Calculated properties

compound & symmetry & case & method & remark & result \\
\hline
RePd₆Au₂ & C2/m & +1% biaxial strain parallel to (010) & r2SCAN & - & mean atomic volume 15 Å3/atom \\
Ag₂CaGe & Fm3̄m & - & HSE06 & - & compression modulus 60 GPa \\
La₂RhPdB₂N₂ & C2 & - & r2SCAN+D3(BJ)-ATM & - & N(E) within ~0.4 eV of EF 0.289 states/eV per atom; ΔE vs. P4̄m2 order -6.519 meV/atom \\
InYPo₂ & R3̄m & - & HSE06 & - & calculated band gap 0.0 eV \\
Ni₂GaSnAl & P2/m & - & optB88-vdW & - & calculated band gap 0.0 eV \\
Cd₅HgS₅Se & Cm & - & PBEsol & - & mean atomic volume 25 Å3/atom \\
MgNi₆Ga & P4/mmm & - & PBEsol & - & C13 150.4 GPa; C33 232.5 GPa; C44 124.2 GPa; largest local spin magnetic moment μ_spin 0.375 Bohr magnetons; polycrystalline Poisson's ratio ν (Hill average) 0.303; longitudinal sound velocity vl (polycrystalline) 5.878 km s⁻¹ \\
CsCoBr3 & Pm-3m & - & r2SCAN & not the ground state & net spin moment 0.6 μB/atom \\
MnPtCu₂ & P4/mmm & - & LDA & - & formation enthalpy 0.0 eV/atom \\
CoPtAuAgSn₄ & Cm & using the CoNiAuAgSn₄ cell parameters & PBEsol & - & N(E) within ~0.2 eV of EF 0.469 states/eV per atom \\
BTe₃O₃F₁₅ & P6₃/m & +3% biaxial strain parallel to (0001) & HSE06+D3 & - & calculated band gap 6.5 eV \\
half-Heusler YNiSb & - & ε_biax = +1.6% in the (001) plane, all other strains zero & HSE06 & - & calculated smallest valence-to-conduction band gap at the same k-point 1.420 eV \\